Q: What does PET-OMat-S (machine-learned potential) give for AuPdSi2 in Cmcm (remark: doubtful: it relaxed to a cell whose proportions differ from the given one's by over 8%)?
A: The wavenumber of the lowest-lying optical phonon at the Brillouin zone centre (negative if imaginary) is -70.46 cm-1.